MS-PBEl predicts that Ru2PtGa3 (#123) has a near-Fermi-level density of states (DOS, window half-width ≈ 0.2 eV) of 0.418 states/eV per atom. MS2 gives an atomically thin sheet of TaS2 a near-Fermi-level density of states (DOS, window half-width ≈ 0.2 eV) of 0.509 states/eV per atom. r2SCAN+D3(BJ) predicts that Al4S3Se2Te (#8) has a near-Fermi-level density of states (DOS, window half-width ≈ 0.2 eV) of 0.106 states/eV per atom. DFT-PBEsol predicts that TiNi4Cu (#216) (pressurized to 10 GPa) has a near-Fermi-level density of states (DOS, window half-width ≈ 0.2 eV) of 0.610 states/eV per atom. DFT (LDA) gives SnZrS3Te (#156) a near-Fermi-level density of states (DOS, window half-width ≈ 0.2 eV) of 0.322 states/eV per atom. DFT-PBEsol gives Hf3SiC (#63) ((001) plane strained biaxially by -2.4%) a near-Fermi-level density of states (DOS, window half-width ≈ 0.2 eV) of 0.538 states/eV per atom, an energy relative to the unstrained structure of 20.90 meV atom⁻¹ and an average of the two in-plane principal stresses (tension taken as positive) of -8.533 GPa. SCAN predicts that ReMo2S3Se3 (#156) has a near-Fermi-level density of states (DOS, window half-width ≈ 0.2 eV) of 0.424 states/eV per atom. WC predicts that Ag2TcF6 (P-3m1) (on the lattice of Na2TcF6) (remark: doubtful: the average over energy may be far from the value at the Fermi level itself, and can even change the other way) has a near-Fermi-level density of states (DOS, window half-width ≈ 0.2 eV) of 1.602 states/eV per atom. DFT (LDA) predicts that HfMo8 (#139) has a near-Fermi-level density of states (DOS, window half-width ≈ 0.2 eV) of 0.534 states/eV per atom. MS2 gives ZrHfCu (#129) a near-Fermi-level density of states (DOS, window half-width ≈ 0.2 eV) of 0.574 states/eV per atom. rev-vdW-DF2 predicts that HfTaSnTe6 (#156) ([1-100] axis strained by +3%, remaining dimensions unchanged) has a near-Fermi-level density of states (DOS, window half-width ≈ 0.2 eV) of 0.576 states/eV per atom, an energy relative to the unstrained structure of 5.134 meV atom⁻¹ and a tension-positive uniaxial stress of 1.940 GPa. HSE12 gives TiNi5Cu2 (#139) a near-Fermi-level density of states (DOS, window half-width ≈ 0.2 eV) of 0.199 states/eV per atom. LDA (VWN) gives HgTe (#164) a near-Fermi-level density of states (DOS, window half-width ≈ 0.2 eV) of 0.117 states/eV per atom. DFT-PBEsol predicts that CoNi3GeSi3 (#6) has a near-Fermi-level density of states (DOS, window half-width ≈ 0.2 eV) of 0.273 states/eV per atom. DFT-r2SCAN gives YNi2Ga2 (#70) a near-Fermi-level density of states (DOS, window half-width ≈ 0.2 eV) of 0.677 states/eV per atom. MS2 gives hcp Zn (#194) a near-Fermi-level density of states (DOS, window half-width ≈ 0.2 eV) of 0.174 states/eV per atom and an average electron speed at the Fermi level of 14.91 10⁵ m/s. DFT-PBEsol gives IrPtNi3Al5 (#99) (+2.4% biaxial strain parallel to (001), zero out-of-plane strain) a near-Fermi-level density of states (DOS, window half-width ≈ 0.2 eV) of 0.363 states/eV per atom, an energy relative to the unstrained structure of 16.97 meV atom⁻¹ and an average of the two in-plane principal stresses (tension taken as positive) of 8.699 GPa. SOGGA11 predicts that In6Rh2Pt (#164) has a near-Fermi-level density of states (DOS, window half-width ≈ 0.2 eV) of 0.513 states/eV per atom. HISS gives Pt3Cu2 (#166) a near-Fermi-level density of states (DOS, window half-width ≈ 0.2 eV) of 0.413 states/eV per atom. DFT-PBEsol predicts that HfZnBi (#139) (+3% shear deformation between [110] and [001]) has a near-Fermi-level density of states (DOS, window half-width ≈ 0.2 eV) of 0.450 states/eV per atom, an energy relative to the unstrained structure of 2.258 meV atom⁻¹ and a τ_shear of 1.099 GPa. EV93 predicts that Y2Mn3FeSi4 (#115) has a near-Fermi-level density of states (DOS, window half-width ≈ 0.2 eV) of 0.513 states/eV per atom, an electron spin polarization in an energy window around E_F of -20.76 % and a largest atomic spin magnetic moment of 2.153 Bohr magnetons. DFT-r2SCAN gives VNi3 (#194) (same cell size and shape as NbNi3) a near-Fermi-level density of states (DOS, window half-width ≈ 0.2 eV) of 0.856 states/eV per atom. optB88-vdW gives Ti3PtO (Pm-3m) a near-Fermi-level density of states (DOS, window half-width ≈ 0.2 eV) of 0.954 states/eV per atom, an electron spin polarization in an energy window around E_F of 15.10 % and a largest atomic spin magnetic moment of 0.247 Bohr magnetons. DFT-r2SCAN predicts that H2V2O5 (#12) has a near-Fermi-level density of states (DOS, window half-width ≈ 0.2 eV) of 0.206 states/eV per atom, an electron spin polarization in an energy window around E_F of 100 % and a largest atomic spin magnetic moment of 1.076 Bohr magnetons. rev-vdW-DF2 predicts that Tl2Sc2As2O (#139) has a near-Fermi-level density of states (DOS, window half-width ≈ 0.2 eV) of 0.150 states/eV per atom. DFT (LDA) predicts that ordered Hf1.5Ti0.5Ir3 (#38) has a near-Fermi-level density of states (DOS, window half-width ≈ 0.2 eV) of 0.781 states/eV per atom. OFR2 predicts that TiAl2 (Cmcm) has a near-Fermi-level density of states (DOS, window half-width ≈ 0.2 eV) of 0.710 states/eV per atom. DFT-HSE06 gives ordered Nb3Al0.5Ga0.5 (#200) a near-Fermi-level density of states (DOS, window half-width ≈ 0.2 eV) of 0.869 states/eV per atom. DFT (LDA) predicts that Ti3Au5 (#123) has a near-Fermi-level density of states (DOS, window half-width ≈ 0.2 eV) of 0.962 states/eV per atom and a largest atomic spin magnetic moment of 0.000 Bohr magnetons. HISS+SOC gives Cs2NbCl4I2 (#139) (remark: doubtful: the average over energy may be far from the value at the Fermi level itself, and can even change the other way) a near-Fermi-level density of states (DOS, window half-width ≈ 0.2 eV) of 0.560 states/eV per atom. OFR2 gives HfTi3WC5 (#160) a near-Fermi-level density of states (DOS, window half-width ≈ 0.2 eV) of 0.239 states/eV per atom. WC gives Bi2RuTiO6 (C2/m) a near-Fermi-level density of states (DOS, window half-width ≈ 0.2 eV) of 0.338 states/eV per atom.